Formula	Space group	Case	Theory	Remark	Result
hexagonal Pd2Si	#189	fluorine interstitial, lowest-energy site, F coordinated by 1 Si, F from HF with H2 released	r²SCAN+rVV10 on rescaled r²SCAN geometries	not checked against measurements	solution energy E_sol excluding zero-point energy 1.54 eV; dissolution energy with r2SCAN zero-point correction 1.48 eV
excess Hf atom in non-crystalline Ta36Si14N50	-	inserted into the largest voids, then relaxed, average over sites	r2SCAN meta-GGA	not checked against measurements; a learned potential made the glass; the glass settled further at some sites	solution energy relative to bulk Hf -2.09 eV
tetragonal WSi2	#139	titanium dopant on a tungsten site, Δμi ≤ 0 and vacancy E_f ≥ 0 as the only bounds on the rich limits, no limits from other compounds	r2SCAN meta-GGA	not checked against measurements; may not be converged with the cell's size	solution energy of Ti under W-rich conditions, relative to bulk Ti -0.31 eV; solution energy of Ti under Si-rich conditions, relative to bulk Ti -1.24 eV
hexagonal Ti5Si3	#193	aluminum dopant on a titanium site, lowest-energy inequivalent site, rich limits bounded by the elemental phases or spontaneous vacancy formation, competing compounds not considered	PBEsol on r²SCAN geometries	not checked against measurements	solution energy of Al under Ti-rich conditions, relative to bulk Al 1.19 eV; solution energy of Al under Si-rich conditions, relative to bulk Al -0.15 eV
bond-switching model of amorphous SiO2 at normal density	-	one CH4 molecule, at the minimum-energy site of one simulation cell, centre 3.2 Å from the closest atom of the guest-free glass, closest contact H···O = 2.65 Å	rev-vdW-DF2 on r²SCAN+rVV10 geometries	not checked against measurements; the glass is a bond-switching model	incorporation energy E_inc (free-gas reference, negative means bound) -0.33 eV
non-crystalline SiCN hydrogenated to 21 at.% H (cell formula Si46N32C26H28)	-	one CO molecule, at the minimum-energy site of one simulation cell, centre 2.65 Å from the closest atom of the guest-free glass, closest contact C···H = 2.53 Å	PBE0-D3(BJ) on r²SCAN+rVV10 geometries	not checked against measurements; the glass is a bond-switching model; for the intact gas, which may also react with the glass	incorporation energy E_inc (free-gas reference, negative means bound) -0.33 eV
additional Zn atom dissolved in a-SiC:H (42% H)	-	q = +2, EF = Eg/2 above the VBM, average of the lowest-energy sites of all cells	r²SCAN+rVV10 on r²SCAN geometries	not checked against measurements; the glass is a bond-switching model; charge or spin leaves the guest in some cells	solution energy relative to bulk Zn 4.06 eV; E_sol (ref. free Zn atom) 2.38 eV
additional Cu atom in carbon-doped oxide (SiCOH) with one methyl per Si atom	-	q = 0, ensemble mean over amorphous models, lowest-energy site in each	DD-PBE0 on r²SCAN geometries	not checked against measurements; the glass is a bond-switching model	E_sol (ref. free Cu atom) 0.37 eV
hexagonal TaN	#187	carbon trapped by the tantalum vacancy, C coordinated to 1 N, host N displaced off-site, vacancy formation energy included, C referenced to diamond and removed Ta to elemental Ta	r²SCAN+rVV10 on rescaled r²SCAN geometries	not checked against measurements	solution energy E_sol excluding zero-point energy 6.85 eV
Cu interstitial in a-SiOCN with 11% H	-	q = 0, ensemble mean over amorphous models, lowest-energy site in each	r²SCAN+rVV10 on r²SCAN geometries	not checked against measurements; the glass is a bond-switching model	solution energy relative to bulk Cu 2.00 eV; E_sol (ref. free Cu atom) -2.13 eV
Ta	Im-3m	interstitial F, most stable site, F next to 6 Ta, F taken from HF with release of H2	PBEsol on rescaled r²SCAN geometries	not checked against measurements	solution energy E_sol excluding zero-point energy 1.53 eV; dissolution energy with r2SCAN zero-point correction 1.48 eV
cubic NiAl	#221	oxygen trapped by the aluminum vacancy, O coordinated by 4 Al and 1 Ni, one Ni displaced from its site onto the Al sublattice, vacancy formation energy included, O referenced to O2 gas and removed Al to elemental Al	RPBE on rescaled r²SCAN geometries	not checked against measurements	solution energy E_sol excluding zero-point energy 0.47 eV; dissolution energy with r2SCAN zero-point correction 0.48 eV
an extra Ga atom in amorphous AlN	-	charge +1, Fermi level at mid-gap, mean over cells' lowest sites	r²SCAN+rVV10 on r²SCAN geometries	not checked against measurements; a learned potential made the glass	solution energy relative to bulk Ga 1.07 eV; E_sol (ref. free Ga atom) -1.96 eV
tetragonal TiAl3	#139	sodium dopant on an aluminum site, lowest-energy inequivalent site, rich limits bounded by the elemental phases or spontaneous vacancy formation, competing compounds not considered	RPBE on r²SCAN geometries	not checked against measurements	solution energy of Na under Ti-rich conditions, relative to bulk Na 2.04 eV; solution energy of Na under Al-rich conditions, relative to bulk Na 2.56 eV
SiN:H (amorphous, H content 20 at.%, model Si44N62H26)	-	one Ar atom, at the minimum-energy site of one simulation cell, centre 2.73 Å from the closest atom of the guest-free glass, closest contact Ar···H = 2.73 Å	rev-vdW-DF2 on r²SCAN+rVV10 geometries	not checked against measurements; the glass is a bond-switching model	incorporation energy E_inc (free-gas reference, negative means bound) -0.31 eV
orthorhombic TiSi2	#70	gold dopant on a silicon site, Δμi ≤ 0 and vacancy E_f ≥ 0 as the only bounds on the rich limits, no limits from other compounds	PBEsol on r²SCAN geometries	not checked against measurements	solution energy of Au under Ti-rich conditions, relative to bulk Au 0.83 eV; solution energy of Au under Si-rich conditions, relative to bulk Au 1.83 eV
amorphous HfSiO4	-	one He atom, at one cell's lowest site, centred 3.36 Å from the nearest atom of the undisturbed glass, closest contact He to O 3.36 Å	r²SCAN on r²SCAN+rVV10 geometries	not checked against measurements; a learned potential made the glass	incorporation energy E_inc (free-gas reference, negative means bound) -0.01 eV
cubic TaC	#225	tungsten dopant on a tantalum site, Δμi ≤ 0 and vacancy E_f ≥ 0 as the only bounds on the rich limits, no limits from other compounds	RPBE on r²SCAN geometries	not checked against measurements	solution energy of W under Ta-rich conditions, relative to bulk W 0.87 eV; solution energy of W under C-rich conditions, relative to bulk W 0.46 eV
cubic RhAl	#221	oxygen trapped by the aluminum vacancy, 4 Al and 1 Rh around O, one Rh hop giving V_Rh + Rh_Al, vacancy E_f included, O uptake from H2O with H2 evolution, removed Al relative to its elemental phase	PBEsol on rescaled r²SCAN geometries	not checked against measurements	solution energy E_sol excluding zero-point energy 4.57 eV; dissolution energy with r2SCAN zero-point correction 4.34 eV
excess K atom in non-crystalline La2O3	-	q = +1, EF = Eg/2 above the VBM, average of the lowest-energy sites of all cells	r²SCAN+rVV10 on r²SCAN geometries	not checked against measurements; a learned potential made the glass; the glass settled further in some cells	solution energy relative to bulk K -1.25 eV; E_sol (ref. free K atom) -2.17 eV
Cs interstitial in hydrogenated amorphous silicon carbonitride (a-SiCN:H, 39 at.% H)	-	q = +1, EF = Eg/2 above the VBM, average of the lowest-energy sites of all cells	DD-PBE0 on r²SCAN geometries	not checked against measurements; the glass is a bond-switching model; the glass settled further in some cells	E_sol (ref. free Cs atom) -1.47 eV
organosilicate glass (SiCOH) with CH2 as a quarter of its bridges (modelled as Si32C16O48H32)	-	one HF molecule, at one cell's lowest site, centred 2.44 Å from the nearest atom of the undisturbed glass, closest contact H to O 1.72 Å	r²SCAN on r²SCAN+rVV10 geometries	not checked against measurements; the glass is a bond-switching model	incorporation energy E_inc (free-gas reference, negative means bound) -0.47 eV
non-crystalline AlN	-	one N2 molecule, at the minimum-energy site of one simulation cell, centre 2.49 Å from the closest atom of the guest-free glass, closest contact N···Al = 2.07 Å	r²SCAN on r²SCAN+rVV10 geometries	not checked against measurements; a learned potential made the glass; for the intact gas, which may also react with the glass; the gas is partly an ion, which semilocal DFT favours	incorporation energy E_inc (free-gas reference, negative means bound) 1.80 eV
non-crystalline SiC hydrogenated to 42 at.% H (cell formula Si40C44H60)	-	one Cl2 molecule, at the minimum-energy site of one simulation cell, centre 2.26 Å from the closest atom of the guest-free glass, closest contact Cl···H = 2.22 Å	r²SCAN on r²SCAN+rVV10 geometries	not checked against measurements; the glass is a bond-switching model; for the intact gas, which may also react with the glass	incorporation energy E_inc (free-gas reference, negative means bound) 1.03 eV
an extra Ru atom in amorphous Al2SiO5	-	charge -1, Fermi level at mid-gap, mean over cells' lowest sites	PBEsol on r²SCAN geometries	not checked against measurements; a learned potential made the glass	solution energy relative to bulk Ru 5.35 eV; E_sol (ref. free Ru atom) -2.42 eV
non-crystalline Si2N2O	-	one H2 molecule, at the minimum-energy site of one simulation cell, centre 2.44 Å from the closest atom of the guest-free glass, closest contact H···O = 2.21 Å	r²SCAN+rVV10	not checked against measurements; a learned potential made the glass	incorporation energy E_inc (free-gas reference, negative means bound) 0.00 eV; zero-point energy (ZPE) contribution to the energy of solution 0.13 eV
tetragonal CuAl2	#140	ruthenium dopant on a copper site	RPBE on r²SCAN geometries	not checked against measurements	solution energy of Ru relative to bulk Ru and bulk Cu -0.85 eV
cubic Al3Sc	#221	cobalt dopant on a scandium site, Δμi ≤ 0 and vacancy E_f ≥ 0 as the only bounds on the rich limits, no limits from other compounds	r2SCAN meta-GGA	not checked against measurements	solution energy of Co under Al-rich conditions, relative to bulk Co 0.63 eV; solution energy of Co under Sc-rich conditions, relative to bulk Co 2.59 eV
non-crystalline GeS2	-	one He atom, at the minimum-energy site of one simulation cell, centre 3.74 Å from the closest atom of the guest-free glass, closest contact He···S = 3.74 Å	r²SCAN+rVV10	not checked against measurements; a learned potential made the glass	incorporation energy E_inc (free-gas reference, negative means bound) -0.03 eV; zero-point energy (ZPE) contribution to the energy of solution 0.01 eV
NbN	P-6m2	Si on N's site, rich limits set by the pure elements or spontaneous vacancies, ignoring other compounds	PBEsol on r²SCAN geometries	not checked against measurements	solution energy of Si under Nb-rich conditions, relative to bulk Si 2.99 eV; solution energy of Si under N-rich conditions, relative to bulk Si 5.65 eV
amorphous organosilicate dielectric (SiCOH) containing one -CH3 group per silicon atom (simulated as Si22C22O33H66)	-	one N2 molecule, at the minimum-energy site of one simulation cell, centre 2.16 Å from the closest atom of the guest-free glass, closest contact N···H = 2.58 Å	rev-vdW-DF2 on r²SCAN+rVV10 geometries	not checked against measurements; the glass is a bond-switching model	incorporation energy E_inc (free-gas reference, negative means bound) -0.16 eV
La_i in a-C:H with 36 at.% H	-	q = +1, EF = Eg/2 above the VBM, average of the lowest-energy sites of all cells	r2SCAN meta-GGA	not checked against measurements; the glass is a bond-switching model; the glass settled further in some cells	solution energy relative to bulk La 0.54 eV; E_sol (ref. free La atom) -3.39 eV